gas-phase dissociative electron attachment e⁻ + n-C6H14 → CH3CHCH2CH2CH2CH3 + H⁻, parent molecule: hexane | ωB97M-V//ωB97X-D3(BJ) (remark: not checked against measurements) | 0 K thermochemical threshold energy: 3.39 eV
polar orthorhombic (Pca21) HfO2 with La on 6.25% of the cation sites and compensating vacancies on 1.56% of the O sites, (001) film at -3% biaxial strain, one quasi-random Hf30La2O63 cell, single domain, axis 1 the long one and 3 along the polarization as counted from fluorite | DFT (r2SCAN) (remark: not checked against measurements; functionals disagree widely) | piezoelectric stress coefficient e33: -0.03 C/m²
reaction Ru(C6H6)(chd)(g) + 12 HCOOH(g) → Ru(s) + 24 CO(g) + 19 H2(g), chd: 1,3-cyclohexadiene | rev-vdW-DF2 (remark: this method missed its lab check, putting depositions too far uphill) | ΔEel for the reaction: 28.67 eV | Gibbs reaction energy at 200 °C, all gases at 1 bar each: 3.64 eV | Gibbs reaction energy at 300 °C, all gases at 1 bar each: -0.54 eV | Gibbs reaction energy at 400 °C, all gases at 1 bar each: -4.74 eV
InGaZnO4 quenched into the amorphous state at 270 K ps⁻¹, Ga atom (bonded to 4 O; to 5 O without the defect; 2.38 Å from the defect) at interstitial H (charge +1; as a hydroxyl; nearest metals Zn at 2.2 Å, Ga at 2.4 Å, Zn at 2.6 Å, Zn at 2.7 Å and In at 2.7 Å) | DFT (r2SCAN) (remark: not checked against measurements; a learned potential made the glass; without the cell's charged background, about 0.2 eV higher per unit of positive charge; with the core hole its sign may differ) | initial-state Ga 1s core-level binding energy shift relative to the Ga average in the defect-free film: -0.20 eV | Ga 1s binding energy shift in the initial-state approximation, relative to the same atom without the defect: 0.14 eV